With HISS, we obtain for a defect of charge +2 consisting of holes self-trapped as a peroxide in an amorphous oxide of indium, gallium and zinc in the atomic ratio 2:1:2 (mean over sites at the top of the valence band) (remark: a learned potential made the glass; not checked against measurements, and a related check on crystals missed) a (0/+2) charge transition level below the CBM of 1.97 eV and a (0/+2) charge transition level above the VBM of 1.29 eV.
Calculations on a single N-for-O substitution in a low-density model of amorphous InGaZnO₄ at 5.24 g/cm³ (at an O site originally bonded to Ga at 1.82 Å, In at 2.15 Å, In at 2.19 Å) with DD-PBE0 (remark: a learned potential made the glass; not checked against measurements, and a related check on crystals missed; a single hole may be bound too weakly; one site in one model) yield a donor ionization energy (0/+1) of 2.02 eV, a (-1/0) charge transition level below the CBM of 0.87 eV, a (0/+1) charge transition level above the VBM of 1.79 eV and an acceptor ionization energy (-1/0) of 2.94 eV.